With PBEsol+DMFT at 600 K with a fixed double counting, paramagnetic, we obtain for orthorhombic VNiAs (No. 62) a paramagnetic DMFT band gap of 0.0 eV, a DMFT mass enhancement 1/Z of 1.8, a coefficient of the T-linear electronic heat capacity per formula unit in DMFT of 8.9 mJ/(mol K²), a largest equal-time local moment along one axis in DMFT of 2.16 μ_B and a largest long-time local moment (z component, paramagnetic DMFT) of 0.9 μ_B.